Calculated properties

1. aq. reaction forming SiF3(OH) plus Si(OH)4 from HF plus Si(OH)3(OSiF2(OH)), 1 M undissociated species in pure water, implicit solvent only: ωB97M-V/SMD//B3LYP-D4 (remark: checked against only a few measurements; the continuum hydrates HF too weakly) Gibbs energy of reaction at 25 °C -22.5 kJ/mol, electronic energy of reaction -11.9 kJ/mol